Simulation summary

monoclinic Ba₂InGa₂ (space group C2/c) by r²SCAN → number of electrons in occupied 4s states per Ga atom 1.4, occupied Ga 4s band center relative to the Fermi level -5.99 eV, number of electrons in occupied 4p states per Ga atom 2.6, occupied Ga 4p band center relative to the Fermi level -1.94 eV
tetragonal MgHfPd₄Zn₂ (space group P4/mmm) by r²SCAN → spectral width of the hyperbolic regime 0.00 eV, mean interband ε″ (800–2500 nm) 23
orthorhombic CaPt₂Al (space group Pmmn) by r²SCAN → 11 component of the elastic stiffness tensor in Voigt notation 169 GPa, 12 component of the elastic stiffness tensor in Voigt notation 52.0 GPa, 13 component of the elastic stiffness tensor in Voigt notation 43.5 GPa, 22 component of the elastic stiffness tensor in Voigt notation 107 GPa, 23 component of the elastic stiffness tensor in Voigt notation 50.3 GPa, 33 component of the elastic stiffness tensor in Voigt notation 92.8 GPa
La2YAlC (space group P4/mmm) by r²SCAN → interband part of Im ε(ω) at a photon energy of 3 eV 11, interband part of Im ε(ω) at a photon energy of 5 eV 7.7
monoclinic Zr₄GeSb₇ (space group Pm) by r²SCAN → D(EF) with spin-orbit interaction 0.26 per eV per atom
TlMgPS4 (space group P21/m) by HSE06 → computed Eg 2.75 eV
ScFe2P2 (space group I4/mmm) by r²SCAN → real permittivity ε′ at 633 nm 4.9, imaginary part of the relative permittivity at 633 nm 15
Li4AmAs2 (space group R-3m) by r²SCAN → mean Li Bader volume 3.8 Å^3, mean Am Bader volume 25.0 Å^3, mean As Bader volume 44.0 Å^3